Within r2SCAN meta-GGA, SiHS (space group I41) is found to have a mean atomic volume of 22.5 Å³ per atom.
Within r²SCAN+rVV10, delafossite YCuO2 (space group R-3m) is found to have a calculated density of 5.05 g/cc, a formation energy ΔE$_{cp}$ relative to the most competing phases of 36 meV/atom and a cohesive energy per atom of 6.16 eV per atom.